Simulation summary

| formula | space group | case | method | remark | result | measured |
|---|---|---|---|---|---|---|
| CrHf3N7Nb3 | Cm, No. 8 | -1.5% (010) biaxial strain | SevenNet-0 (machine-learned potential) | - | V/N 11.0 Å³ per atom | - |
| AsHg3ISe4 | P63mc, No. 186 | at 1.5 GPa | HSE06@PBE | - | calculated minimum direct energy gap 2.079 eV | - |
| naquite (FeSi) | - | - | PBEsol | doubtful: the gap is so narrow that the bands may be crossed or inverted | calculated electronic band gap 0.13 eV | band gap = 0.05 eV (B20, at low temperature, approximate) |
| AsCu2Mn2Sb | P4mm, No. 99 | - | PET-OMat-S (machine-learned potential) | without LO-TO splitting | highest optical phonon frequency at Γ 200 1/cm | - |
| LiNbO3 | Pna21, No. 33 | - | HSE06@PBE | - | calculated electronic band gap 5.15 eV | LiNbO3 (R3c): optical gap = 3.8 eV (single crystal, onset of fundamental absorption, approximate) |
| MgO2Zn | R-3m, No. 166 | +0.8% (0001) biaxial strain | PBEsol | - | V/N 9.6 Å³ per atom | - |
| Co6TiSiGe5 | P6mm | - | PBEsol | - | magnetization M 0.02 μB per atom | - |
| Co4Fe3Ni2Si3 | P-3m1, No. 164 | - | PBE | - | ΔEf -0.32 eV atom⁻¹ | - |
| C6Mo2Ta3V | Pm, No. 6 | -4.5% (100) biaxial strain | SevenNet-0 (machine-learned potential) | - | V/N 10.4 Å³ per atom | - |
| BaI2 | P-3m1, No. 164 | - | PET-MAD-S 1.6+D3(BJ) (machine-learned potential) | - | ΔE (vs. Pnma phase) 106.4 meV/atom | - |
| CHf | P63mc, No. 186 | - | PBEsol | without LO-TO splitting | highest optical phonon frequency at Γ 665 1/cm | - |
| N2O3Zr3 | Cmc21, No. 36 | +1% (100) biaxial strain | PBEsol | - | V/N 14.3 Å³ per atom | - |